Computed values

Calculations on Nb₅VN₃ (010) [Cm] (13.7 Å thick film) with PBE yield a surface energy of 2.68 J/m².
With PBE, we obtain for the neutral point defect In_Sb in InAlAsSb [R3m] (28-atom simulation cell, with respect to the elemental phases) a defect formation energy of 1.24 eV.
Calculations on quaternary Heusler VFeCoSi (110) (4.0 Å thick film) with PBEsol yield a work function of 4.47 eV.
With WC, we obtain for a (311) slab of aluminum (Al) [Fm-3m] (8.5 Å thick film) a density of states within about 0.2 eV of the Fermi level of 0.452 states/eV per atom.